DFT results

Mg5SeS4 (I4/mmm), F on Se's site, in the growth that favours it most by r2SCAN with HSE06 band edges → E$_{form}$ at the VBM (q = +1) -1.51 eV
Rb3Ac2BiS6 (C2/m), Ba on Rb's site, site 4g at 0 0.33 0, in the growth that favours it most by r2SCAN+rVV10 with HSE06 band edges (remark: further charges may be stable) → E$_{form}$ at the VBM (q = +1) -1.45 eV, E$_{form}$ at the VBM (q = 0) 1.60 eV, E$_{form}$ at the VBM (q = -1) 4.54 eV
tetragonal Ca$_4$AsPO (I4mm), Co-on-Ca substitution (Co$_{Ca}$), Wyckoff site 4b, x = 0, y = 0.5, z = 0.17, growth conditions minimizing the defect formation energy by r2SCAN with HSE06 band edges (remark: further charges may be stable) → E$_{form}$ at the VBM (q = +2) 2.56 eV, E$_{form}$ at the VBM (q = +1) 2.39 eV, E$_{form}$ at the VBM (q = 0) 2.16 eV, E$_{form}$ at the VBM (q = -1) 3.14 eV, E$_{form}$ at the VBM (q = -2) 5.58 eV, E$_{form}$ at the VBM (q = -3) 8.08 eV
monoclinic La$_2$O$_2$(O$_2$) (C2/m), H at an interstitial site (H$_{i}$), at the chemical potentials of the host's decomposition phases by r2SCAN with HSE06 band edges → E$_{form}$ at the VBM (q = +1) -0.39 eV, E$_{form}$ at the VBM (q = -1) 2.92 eV